Crystal, Symmetry, System, Theory, Remark, Result
orthorhombic ZrSi2, Cmcm, "O diffusing interstitially, at the highest saddle for diffusion in three dimensions, O next to 1 Si and 2 Zr", r²SCAN, -, "lower O vibrational frequency ħω normal to the jump path in a rigid host lattice 67 meV; ħω of O (stiffer of two modes perpendicular to the path, fixed host) 80 meV"
reactant adduct in the vapor-phase protolysis step HfFI3 + HF → HfF2I2 + HI, -, singlet, r2SCAN-D4//ωB97X-D3(BJ), not checked against measurements, relative enthalpy at 298 K (vs. separated reactants) -32.5 kJ mol⁻¹